We ran vdW-DF2 on InMe3 adsorbed on bare TiN(111), ending in Ti (coverage 1.08 per nm², reacted: split into InCH3 (on Ti) and 2 × CH3 (on Ti), 2 In-C bonds opened) (remark: the program warned about an electronic state; may include a change of the slab's magnetic state) and found that its shortest bond from adsorbate In to surface Ti is 2.94 Å.